Within PBEsol, the neutral Mg vacancy (site 1 of 2) in rhombohedral ZnCd<sub>4</sub>Mg<sub>2</sub>Se<sub>7</sub> (space group R3m) (supercell of 42 atoms) (remark: doubtful: the moment doesn't fit the electron count, so bands are partly filled on this k-mesh) is found to have a total spin moment per cell of 1.127 μB and a highest spin magnetic moment among all atomic sites of 0.166 μB.

Within r²SCAN+rVV10, Au incorporated on the Ge sublattice in orthorhombic copper germanate (on 1 of 6 sublattice sites) (remark: not the ground state; doubtful: the cells may be in different spin or electronic states, so their differences needn't come from the stated change) is found to have a total spin moment per cell of 3 μB.